DFT results

## α-cristobalite SiO$_{2}$(101) surface with 4.9 single silanol groups per nm², band of the Ru-C stretch of CH bonded to two C and Ru (one mode per cell) at the reacting site after the step O-H* + RuCp2 → O-Ru(C5H5)* + CpH, supercell cross-section 1.6 nm²
GGA-PBEsol results
remark: not checked against measurements; the product may have lower forms; less sure, as it couples to atoms that were held
IR intensity per cell from the dynamic dipole normal to the surface: 0.2 km/mol

## β-Si$_{3}$N$_{4}$(0001) (OH: 6.0 nm⁻², NH: 6.0 nm⁻²), band of the Si-O stretch of OH bonded to Si (mixed with the antisymmetric Si-N stretch of NH bonded to two Si; motion of the slab's own bonds; 15 modes per cell), supercell cross-section 1.5 nm²
GGA-PBEsol results
remark: not checked against measurements; rough, from few k-points
integrated IR absorption intensity per cell, summed over both in-plane polarisations: 4400 km/mol

## otherwise hydrogen-terminated 4H-SiC(0001) surface, band of the bend of SiH bonded to three C (2 modes per cell) at the reacting site before the step Cl* + H* → HCl(g) (at two neighbouring top atoms (Si-Cl and Si-H)), supercell cross-section 1.0 nm²
r²SCAN+rVV10 results
remark: not checked against measurements; less sure, as it couples to atoms that were held
IR intensity per cell from the dynamic dipole normal to the surface: 0.0 km/mol

## otherwise H-terminated Si(001)-2×1, band of the rock of SiH3 bonded to Ge (2 modes per cell) at the reacting site after the step SiH4(g) → SiH3* + H* (at the two atoms of one dimer (bare Si and bare Ge)), supercell cross-section 2.4 nm²
rev-vdW-DF2 results
remark: not checked against measurements; the product may have lower forms
IR intensity per cell from the dynamic dipole normal to the surface: 1.0 km/mol

## ($\bar{1}$11) facet of monoclinic HfO$_{2}$ hydroxylated to 2.3 terminal and 2.3 bridging OH sites per nm², band of the bend of OH bonded to two Hf (the 2nd highest in wavenumber of 5 such; one mode per cell) at the reacting site after the step O-HfCl3* + H2O → O-HfCl2(OH)* + HCl (earlier: HfCl4 binds at O-H and loses Cl as HCl), supercell cross-section 1.3 nm²
rev-vdW-DF2 results
remark: not checked against measurements; the product may have lower forms
IR intensity per cell from the dynamic dipole normal to the surface: 61 km/mol

## AlN(10-10), with one NH2 on each top Al and one H on each top N, band of the symmetric N-H stretch of weakly hydrogen-bonded NH2 bonded to Al and Mo (one mode per cell) at the reacting site after the step N-H* + MoO2Cl2 → N-MoO2Cl* + HCl, 0.9 nm² cell
r²SCAN+rVV10 results
remark: not checked against measurements; the product may have lower forms
IR intensity per cell from the dynamic dipole normal to the surface: 0.2 km/mol

## H-covered In0.5Ga0.5P(001)-2×2, band of the symmetric P-H stretch of PH2 bonded to P (one mode per cell) at the reacting site after the step PH3(g) + H* → PH2* + H2(g) (at a surface P atom; with one H on each dimer), supercell cross-section 1.3 nm²
rev-vdW-DF2 results
remark: not checked against measurements; the product may have lower forms
IR intensity per cell from the dynamic dipole normal to the surface: 8.6 km/mol

## hydroxylated α-Al2O3(0001), with 15.3 bridging OH per nm², band of the bend of OH bonded to two Al (mixed with the bend of CH bonded to two C and Hf; the 2nd highest in wavenumber of 4 such; 2 modes per cell) at the reacting site after the step O-H* + Hf(MeCp)2Me(OMe) → O-Hf(MeCp)2(OMe)* + CH4, 1.4 nm² cell
GGA-PBEsol results
remark: not checked against measurements; the product may have lower forms; rough, from few k-points
integrated IR absorption intensity per cell, summed over both in-plane polarisations: 350 km/mol

## hydroxylated ($\bar{1}$11)-oriented monoclinic ZrO$_{2}$ surface with 4.5 × 10¹⁴ bridging OH/cm², band of the O-H stretch of weakly hydrogen-bonded OH bonded to two Zr (one mode per cell) at the reacting site after the step O-H* + MoO2Cl2 → O-MoO2Cl* + HCl, supercell cross-section 1.3 nm²
GGA-PBEsol results
remark: not checked against measurements; the product may have lower forms
IR intensity per cell from the dynamic dipole normal to the surface: 18 km/mol

## hydrogen-terminated germanium (100)-(2×1) with one hydrogen atom at each end of every dimer, band of the Ge-H stretch of GeH bonded to three Ge (8 modes per cell), supercell cross-section 1.3 nm²
r²SCAN+rVV10 results
remark: not checked against measurements; this method's intensities are noisy on Si and Ge, and weak ones by twofold or more
IR intensity per cell from the dynamic dipole normal to the surface: 240 km/mol